First-principles data

Compound, Method, r(Ti···N) of the scissile bond in the transition structure [Å], "abs(ν_imag) at the TS, rigid slab [cm^-1]", Bader charge on the adsorbate in the transition state (net) [e], ΔZPE‡ (forward) [eV]
reaction Ti(N(CH3)2)2(NH3)(Cp)* → Ti(N(CH3)2)2(Cp)* + NH3* on N/Ti-terminated TiN(100), rev-vdW-DF2, 2.77, 93, -0.24, 0.06